- BaNiCu2 [R3m, No. 160], neutral Cu-on-Ni antisite, 32-atom simulation cell: r2SCAN electronic density of states near the Fermi level (within about 0.4 eV) 0.554 states/eV per atom
- Sc3Cu4Ge4 [Immm], Li substituting for Cu, 12.5% Li: PBEsol electronic density of states near the Fermi level (within about 0.4 eV) 0.263 states/eV per atom
- CrWN2 [Cm], H substituting for N (site 2 of 2), 1 in 16: r2SCAN electronic density of states near the Fermi level (within about 0.4 eV) 0.337 states/eV per atom, spin polarization P close to the Fermi level -3.05 %, total spin magnetic moment of the cell 0.977 μB, largest atomic spin magnetic moment 2.736 μB
- Ta15PbW16 [I4mm]: rVV10 electronic density of states near the Fermi level (within about 0.4 eV) 0.698 states/eV per atom
- Pt5AlSn [P4/mmm], neutral Al-on-Sn antisite, 28-atom cell: PBEsol electronic density of states near the Fermi level (within about 0.4 eV) 0.529 states/eV per atom
- Mn3N2 [I4/mmm, No. 139], Ca dopant on a Mn site (5-fold site), substituted fraction x = 1/24: PBEsol electronic density of states near the Fermi level (within about 0.4 eV) 0.608 states/eV per atom, spin polarization P close to the Fermi level 5.24 %, total spin magnetic moment of the cell 2.894 μB, largest atomic spin magnetic moment 2.580 μB
- CrCoGe [Cmcm, No. 63]: PBEsol electronic density of states near the Fermi level (within about 0.4 eV) 1.060 states/eV per atom, spin polarization P close to the Fermi level 25.94 %, largest atomic spin magnetic moment 1.568 μB
- AgCu2SbSe4 [I-42m, No. 121]: r2SCAN-L electronic density of states near the Fermi level (within about 0.4 eV) 0.288 states/eV per atom
- Ta4CuGa [I422, No. 97], Ni dopant on a Cu site, substituted fraction x = 1/4: HSE12 electronic density of states near the Fermi level (within about 0.4 eV) 0.452 states/eV per atom
- PtAu4 [I4/m, No. 87], neutral Au vacancy defect, 30-atom simulation cell: PBEsol electronic density of states near the Fermi level (within about 0.4 eV) 0.387 states/eV per atom
- LaIr3Ni2 [P6/mmm]: TM electronic density of states near the Fermi level (within about 0.4 eV) 0.927 states/eV per atom
- Zr5Sn3Si [P6_3/mcm, No. 193], As dopant on a Sn site, substituted fraction x = 1/12: r2SCAN electronic density of states near the Fermi level (within about 0.4 eV) 0.518 states/eV per atom
- IrSn2 [Fm-3m, No. 225], Rh dopant on an Ir site, substituted fraction x = 1/8: vdW-DF-cx electronic density of states near the Fermi level (within about 0.4 eV) 0.445 states/eV per atom
- Sc3AgIn2 [P-3m1, No. 164], Zn dopant on an Ag site, substituted fraction x = 1/6: PBEsol electronic density of states near the Fermi level (within about 0.4 eV) 0.813 states/eV per atom
- VCr2AlB4 [Pmmm], Zr substituting for V, 1 in 4: optB86b-vdW electronic density of states near the Fermi level (within about 0.4 eV) 0.400 states/eV per atom
- WAl3 [I4/mmm, No. 139]: vdW-DF3-opt1 electronic density of states near the Fermi level (within about 0.4 eV) 0.660 states/eV per atom
- YPdAu4 [R3m, No. 160], In dopant on an Au site (6-fold site), substituted fraction x = 1/16: PBEsol electronic density of states near the Fermi level (within about 0.4 eV) 0.429 states/eV per atom
- TiCrC2 [P6_3/mmc, No. 194], neutral C vacancy defect, 32-atom simulation cell: r2SCAN electronic density of states near the Fermi level (within about 0.4 eV) 0.361 states/eV per atom
- Sr2RuPt3Ge4 [P-4m2, No. 115], Ni dopant on a Pt site (4-fold site), substituted fraction x = 1/9: r2SCAN electronic density of states near the Fermi level (within about 0.4 eV) 0.423 states/eV per atom
- HfNb3V2N6 [P3m1, No. 156]: HSE03 electronic density of states near the Fermi level (within about 0.4 eV) 0.230 states/eV per atom
- Nb3Hg2 [I4/mmm]: LDA electronic density of states near the Fermi level (within about 0.4 eV) 0.670 states/eV per atom
- In2GaPBi2 [F222, No. 22]: r2SCAN electronic density of states near the Fermi level (within about 0.4 eV) 0.082 states/eV per atom
- Y3ZrIr8 [Cm], neutral Y vacancy (next to 12 Ir, 1 Y and 3 Zr), 36-atom cell: r2SCAN (remark: doubtful: the average over energy may be far from the value at the Fermi level itself, and can even change the other way) electronic density of states near the Fermi level (within about 0.4 eV) 0.742 states/eV per atom
- ZrMoCN [P3, No. 143], Sn dopant on a Zr site (3-fold site), substituted fraction x = 1/9: AM05 electronic density of states near the Fermi level (within about 0.4 eV) 0.411 states/eV per atom
- LaSc2NO2 [P-3m1, No. 164], neutral Sc vacancy defect, 24-atom simulation cell: TASK electronic density of states near the Fermi level (within about 0.4 eV) 0.178 states/eV per atom
- V4AgTe8 [I-4m2, No. 119], S dopant on a Te site (4-fold site), substituted fraction x = 1/16: LDA electronic density of states near the Fermi level (within about 0.4 eV) 0.605 states/eV per atom, spin polarization P close to the Fermi level 30.58 %, total spin magnetic moment of the cell 12.22 μB, largest atomic spin magnetic moment 1.942 μB
- ScNi2Sb [Fm-3m], Ga substituting for Sb, 1 in 8: optB88-vdW electronic density of states near the Fermi level (within about 0.4 eV) 0.560 states/eV per atom
- WPt2 [Immm, No. 71], Y dopant on a Pt site, substituted fraction x = 1/18: AM05 electronic density of states near the Fermi level (within about 0.4 eV) 0.609 states/eV per atom
- AuAg14Zn [Amm2], neutral Au-on-Ag antisite (site 6 of 7), 32-atom cell: r2SCAN electronic density of states near the Fermi level (within about 0.4 eV) 0.243 states/eV per atom
- Ag2ZnAsSe2S2 [C2, No. 5]: r2SCAN electronic density of states near the Fermi level (within about 0.4 eV) 0.301 states/eV per atom, ΔE_mix vs. I-4 Ag2ZnAsS4 and I-4 Ag2ZnAsSe4 3.493 meV/atom
- Nb2VWC3 [R3m, No. 160]: PBEsol electronic density of states near the Fermi level (within about 0.4 eV) 0.410 states/eV per atom
- TiVMo2Pd2 [Imma, No. 74]: HSE06 electronic density of states near the Fermi level (within about 0.4 eV) 0.427 states/eV per atom, ΔE_mix vs. P4/nmm VMoPd and P4/nmm TiMoPd -15.72 meV/atom